DFT results

rVV10 run on GeSeTe (C2/m), sheet, 2 layers finished: density of states within about 0.2 eV of the Fermi energy = 0.412 states/eV per atom
DFT-PBEsol run on MgSc4AgZn2 (C2/m) finished: volume = 19 Å3/atom
DFT-r2SCAN run on TiMo3Ge7Si (Pm), neutral Ge-site vacancy (next to 2 Ge, 2 Mo and 2 Ti), vs. pure elements, 24 atoms/cell finished: ΔEf = 2.5 eV
N12 run on Hf2TaNbGe2 (Immm) (remark: doubtful: it includes the strain energy of another functional's geometry) finished: formation energy = -0.7 eV atom⁻¹
DFT-HSE06 run on Ba4Te2PS7 (P1), near configuration (remark: doubtful: the reference from which the result counts may be unsound) finished: pair binding energy (negative = bound) = -4.275 eV
DFT-HSE06 run on ScSeS (C2/m), neutral Sc-site vacancy, 36 atoms/cell (remark: doubtful: a missing or small moment may come from starting with too little spin, or none) finished: theoretical E_gap (HOMO-LUMO) = 0.000 eV
r2SCAN+rVV10 run on Sc3MnS6 (R3), Y substituting for Sc (site 1 of 3), 1 in 9 (remark: doubtful: it includes the strain energy of another functional's geometry) finished: substitutional energy = -0.3 eV
N12 run on VCo3 (Pm-3m), Nb-on-Co substitution, sublattice concentration 1/24 finished: density of states within about 0.4 eV of the Fermi energy = 1.090 states/eV per atom
DFT-r2SCAN run on RbUO3 (Pm-3m), K substituting for Rb, 1 in 7 finished: theoretical width of the largest electronic gap close to EF = 1.466 eV, theoretical E_gap (HOMO-LUMO) = 1.234 eV
DFT-r2SCAN run on LaNi2GeSb (P4/nmm) finished: density of states within about 0.2 eV of the Fermi energy = 0.468 states/eV per atom
r2SCAN+rVV10 run on NiAuSn4 (P4/mmm) finished: density of states within about 0.4 eV of the Fermi energy = 0.416 states/eV per atom
r2SCAN+D4 run on Te2Se (P63mc), 2D sheet, number of layers: 1 finished: harmonic mean of the directional hole effective masses = 0.622 m_e